With r2SCAN+rVV10, we obtain for Hf2WO7 (P1) a volume of 11.9 Å³ per atom.